Simulation summary

| formula | symmetry | case | theory | remark | result |
|---|---|---|---|---|---|
| Ta8Zn | I4/mmm | - | vdW-DF2 | - | density of states within about 0.2 eV of the Fermi energy 0.928 states/eV per atom |
| BiNbO4 | P-1 | Ru substituting for Nb (site 1 of 2), 1 in 4 | DFT-HSE06 | - | a 5.535 Å; length of lattice vector b 7.621 Å; cell parameter along the c axis 7.859 Å; avg. dopant–NN distance (6 neighbors) 1.946 Å; volume change per atom -2.249 % |
| HfCu2Si2 | I4/mmm | - | rev-vdW-DF2 | doubtful: it includes the strain energy of another functional's geometry | formation energy from the elements -0.36 eV per atom |
| hexagonal Bi2O9Si3 | P63/m | erbium incorporated on the bismuth sublattice (Er_Bi), 1 in 4 | DFT-PBEsol | - | cell spin magnetic moment 3 Bohr magnetons; maximum atom-resolved spin moment 2.849 Bohr magnetons |